First-principles data

- IrCoPb2 [P4/mmm]: WC magnetic moment 0.4 μB/atom
- CoNi2Pd [No. 123], biaxially strained by -1% in the (001) plane: WC magnetic moment 0.8 μB/atom